Compound  Symmetry  Method  V/N [Å³ per atom]
triclinic C11H16Cl2HgN4  P-1  r²SCAN+rVV10  10
orthorhombic KSnCl3  Pnma  r²SCAN+rVV10  28
rhombohedral Cs3LiTh3Te8  R-3m  r²SCAN+rVV10  43
monoclinic CuZn2F6  P2_1/c  r2SCAN  12
C19H10BrCl3O  P-1  r²SCAN+rVV10  12
orthorhombic RaYCuSe3  Cmcm  r²SCAN+rVV10  26
SrAg6In4  P-6  r2SCAN  22
rhombohedral Cs2AgAl3F12  R-3m  r2SCAN  15
monoclinic KLiVCl6  C2  r²SCAN+U+rVV10  26
tetragonal LaCu4Ga8  I4/mmm  r2SCAN  16
monoclinic K3Y2UTe6  C2/m  r²SCAN+rVV10  36
CaLaMg4  Imm2  r2SCAN  30
monoclinic KMnPSe5  C2/m  r²SCAN+rVV10  27
monoclinic Ca3Pu2ZrN6  C2/m  r2SCAN  14
hexagonal CaYRh4Sn2  P-6m2  r2SCAN  20
C14H8CdN4O4  P21/c  r²SCAN+rVV10  10